Simulation summary

A K dopant on a Ga site in wurtzite gallium mononitride (charge 0, spin 1, about Cs symmetry, nucleus: Ga with 4 N at 1.93 to 1.94 Å, 1.94 Å from the atom with the most spin, mean of 2 alike) was studied in PBEsol on HSE06 geometries (remark: the isotropic part lacks core polarization), where its isotropic hyperfine parameter a(⁶⁹Ga) equals -34.4 MHz and its ⁶⁹Ga anisotropic hyperfine parameter b (A∥ = a + 2b) equals -0.57 MHz.